First-principles data

| Compound | Case | Functional | Remark | Result |
|---|---|---|---|---|
| a-InGaZnO4 | O atom (bonded to 3 In and 1 Ga; 2.95 Å from the defect) at an O vacancy (charge +2; the missing O was bonded to 2 In, 1 Ga and 1 Zn; nearest metals Ga at 2.2 Å, Zn at 2.4 Å, In at 2.4 Å, In at 3.0 Å and Zn at 3.4 Å) | r2SCAN meta-GGA | not checked against measurements; a learned potential made the glass; without the cell's charged background, about 0.2 eV higher per unit of positive charge; with the core hole its sign may differ | initial-state O 1s core-level binding energy shift relative to the O average in the defect-free film 0.04 eV; initial-state oxygen 1s core-electron binding energy minus that of the same atom without the defect 0.14 eV |
| amorphous mixed oxide of indium, gallium and zinc in the atomic proportions 10:1:1 | O atom (bonded to 4 In; 2.80 Å from the defect) at an O vacancy (charge 0; the missing O was bonded to 3 In; nearest metals In at 1.5 Å, In at 1.9 Å, In at 2.6 Å, In at 3.0 Å and In at 3.5 Å) | r2SCAN meta-GGA | not checked against measurements; a learned potential made the glass; with the core hole its sign may differ | initial-state O 1s core-level binding energy shift relative to the O average in the defect-free film 0.14 eV; initial-state oxygen 1s core-electron binding energy minus that of the same atom without the defect 0.23 eV |
| amorphous mixed oxide of indium, gallium and zinc in the atomic proportions 1:3:2 | O atom (bonded to 1 In and 2 Zn; 3.05 Å from the defect) at an O vacancy (charge +2; the missing O was bonded to 1 In, 1 Ga and 1 Zn; nearest metals Zn at 2.4 Å, In at 2.9 Å, Ga at 3.2 Å, Ga at 3.3 Å and Ga at 3.4 Å) | r2SCAN meta-GGA | not checked against measurements; a learned potential made the glass; without the cell's charged background, about 0.2 eV higher per unit of positive charge; with the core hole its sign may differ | initial-state O 1s core-level binding energy shift relative to the O average in the defect-free film -0.69 eV; initial-state oxygen 1s core-electron binding energy minus that of the same atom without the defect 0.27 eV |
| amorphous In-Ga oxide (In:Ga = 3:1) | O atom (bonded to 4 In; 3.85 Å from the defect) at interstitial H (charge -1; as H on metal; nearest metals In at 1.8 Å, In at 2.0 Å, Ga at 2.8 Å, In at 3.0 Å and Ga at 3.1 Å) | r2SCAN meta-GGA | not checked against measurements; a learned potential made the glass; usually not the lowest form at this charge; without the cell's charged background, about 0.2 eV higher per unit of positive charge; with the core hole its sign may differ | initial-state O 1s core-level binding energy shift relative to the O average in the defect-free film -0.29 eV; initial-state oxygen 1s core-electron binding energy minus that of the same atom without the defect 0.01 eV |
| amorphous In-Ga-Zn oxide (In:Ga:Zn = 2:1:1) | O atom (bonded to 1 In, 1 Ga and 1 Zn; 2.52 Å from the defect) at interstitial H (charge -1; as a hydroxyl; nearest metals Ga at 2.3 Å, Zn at 2.5 Å, In at 2.7 Å, In at 2.8 Å and Zn at 2.8 Å) | r2SCAN meta-GGA | not checked against measurements; a learned potential made the glass; it may ionize in a larger cell; metals trap two of the electrons, and in HSE06 such forms are almost never as stable as charge +1; includes a lasting rearrangement of the glass; without the cell's charged background, about 0.2 eV higher per unit of positive charge; with the core hole its sign may differ | initial-state O 1s core-level binding energy shift relative to the O average in the defect-free film -0.35 eV; initial-state oxygen 1s core-electron binding energy minus that of the same atom without the defect 0.13 eV |
| amorphous mixed oxide of indium, gallium and zinc in the atomic proportions 1:1:2 | O atom (bonded to 1 In and 3 Zn; to 2 In and 2 Zn without the defect; 3.05 Å from the defect) at an O vacancy holding two H (charge 0; as two H on metals; the missing O was bonded to 3 In and 1 Zn; nearest metals In at 2.1 Å, Zn at 2.3 Å, In at 2.5 Å, In at 2.6 Å and Zn at 3.4 Å) | r2SCAN meta-GGA | not checked against measurements; a learned potential made the glass; includes a lasting rearrangement of the glass; with the core hole its sign may differ | initial-state O 1s core-level binding energy shift relative to the O average in the defect-free film -0.09 eV; initial-state oxygen 1s core-electron binding energy minus that of the same atom without the defect -0.33 eV |
| amorphous In-Ga-Zn oxide (In:Ga:Zn = 3:1:2) | O atom (bonded to 2 In, 1 Ga and 1 Zn; 3.15 Å from the defect) at interstitial H (charge -1; as a hydroxyl; nearest metals Zn at 2.2 Å, In at 2.5 Å, In at 2.7 Å, Ga at 3.3 Å and Ga at 3.3 Å) | r2SCAN meta-GGA | not checked against measurements; a learned potential made the glass; the structure isn't a minimum in HSE06; it may ionize in a larger cell; metals trap two of the electrons, and in HSE06 such forms are almost never as stable as charge +1; includes a lasting rearrangement of the glass; without the cell's charged background, about 0.2 eV higher per unit of positive charge; with the core hole its sign may differ | initial-state O 1s core-level binding energy shift relative to the O average in the defect-free film 0.40 eV; initial-state oxygen 1s core-electron binding energy minus that of the same atom without the defect 0.22 eV |
| amorphous In-Ga-Zn oxide (In:Ga:Zn = 5:1:6) | O atom (bonded to 2 In, 1 Ga and 1 Zn; 3.23 Å from the defect) at an O vacancy (charge +2; the missing O was bonded to 2 In and 2 Zn; nearest metals Zn at 1.9 Å, In at 2.2 Å, In at 2.3 Å, Zn at 2.6 Å and Ga at 3.2 Å) | r2SCAN meta-GGA | not checked against measurements; a learned potential made the glass; without the cell's charged background, about 0.2 eV higher per unit of positive charge; with the core hole its sign may differ | initial-state O 1s core-level binding energy shift relative to the O average in the defect-free film 0.88 eV; initial-state oxygen 1s core-electron binding energy minus that of the same atom without the defect -0.13 eV |
| amorphous In-Ga-O with In:Ga = 1:1 | O atom (bonded to 1 In and 2 Ga; 2.94 Å from the defect) at an O vacancy holding two H (charge 0; as two H on metals; the missing O was bonded to 1 In and 2 Ga; nearest metals Ga at 1.8 Å, In at 2.1 Å, Ga at 2.9 Å, Ga at 3.0 Å and Ga at 3.3 Å) | r2SCAN meta-GGA | not checked against measurements; a learned potential made the glass; includes a lasting rearrangement of the glass; with the core hole its sign may differ | initial-state O 1s core-level binding energy shift relative to the O average in the defect-free film -0.12 eV; initial-state oxygen 1s core-electron binding energy minus that of the same atom without the defect -0.29 eV |
| amorphous In-Zn-O with In:Zn = 1:1 | O atom (bonded to 4 Zn; 3.34 Å from the defect) at an O vacancy (charge 0; the missing O was bonded to 1 In and 3 Zn; nearest metals In at 1.5 Å, Zn at 1.7 Å, Zn at 2.4 Å, Zn at 2.4 Å and In at 3.4 Å) | r2SCAN meta-GGA | not checked against measurements; a learned potential made the glass; with the core hole its sign may differ | initial-state O 1s core-level binding energy shift relative to the O average in the defect-free film 0.32 eV; initial-state oxygen 1s core-electron binding energy minus that of the same atom without the defect 0.00 eV |
| amorphous In-Ga-Zn oxide (In:Ga:Zn = 4:1:1) | O atom (neighbours Ga at 1.84 Å (which has 5 O), In at 2.06 Å (6 O), In at 2.17 Å (6 O)), defect-free, quenched sample 2 | r2SCAN meta-GGA | not checked against measurements; a learned potential made the glass | initial-state O 1s core-level binding energy shift relative to the O average in the defect-free film -0.28 eV |